We ran r2SCAN on an extra Ag atom in amorphous SiOₓ with x = 1.5 (charge 0, mean over cells' lowest sites) (remark: this method missed its lab check; the glass is a bond-switching model; charge or spin leaves the guest in some cells) and found that its shortest interatomic distance from Ag is 2.46 angstrom.
We ran r2SCAN on Ge-site Ag impurity at the 30-degree Shockley partial dislocation in Ge (germanium) (Fd-3m) (Burgers vector 1/6⟨112⟩, line along ⟨110⟩, glide plane (111), core structure: glide set, with its core atoms paired along the line, one defect per 16.1 Å of line) and found that its nearest-neighbor distance of Ag in bulk, q = -1 is 2.46 angstrom and its net charge on the silver atom from Löwdin population analysis, for the bulk defect with total charge -1 is 0.73 e.